Calculated properties

With r²SCAN, we obtain for lead on the indium site in cubic MnRh2In (space group Fm-3m) (1-in-8 replacement) (remark: not the ground state) a substitution energy E_sub of 0.63 eV.

With r2SCAN-L, we obtain for NbPt5Pd2 (space group I4/mmm) a density of states within about 0.4 eV of the Fermi energy of 0.884 states/eV per atom.

Calculations on the neutral magnesium vacancy in hexagonal MgZnO2 (space group P6_3mc) (supercell size: 32 atoms) with LDA yield a net spin magnetisation per cell of 1.967 μ_B and a maximum atom-resolved spin moment of 0.377 μ_B.

Calculations on a neutral lithium interstitial defect in triclinic HfTi2O6 (space group P1) (supercell size: 36 atoms) with HSE yield a maximum change in position of a host atom of 0.214 angstrom.

With HSE, we obtain for the neutral germanium vacancy (3-fold site) in triclinic Ge2SbSe3 (space group P-1) (supercell size: 36 atoms) a density of states within about 0.4 eV of the Fermi energy of 0.197 states/eV per atom.

With r2SCAN+SOC, we obtain for neutral antisite scandium on the copper sublattice in rhombohedral Sc4Pd2CuIn (space group R-3m) (supercell size: 32 atoms) a density of states within about 0.4 eV of the Fermi energy of 0.783 states/eV per atom.

Calculations on a two-dimensional (2D) nanosheet of monoclinic Hf2ZrSnS8 (space group C2/m) (2-layer slab) with HSE12 yield a CBM effective mass of 0.36 m_0.

Calculations on rhombohedral Ge6SnSe8 (space group R-3) with rVV10 yield a G_H of 10.92 GPa, a polycrystalline Young's modulus (Hill) of 28.94 GPa, a stiffness matrix element C11 of 63.19 GPa, a stiffness matrix element C12 of 17.71 GPa and a stiffness matrix element C13 of 17.45 GPa.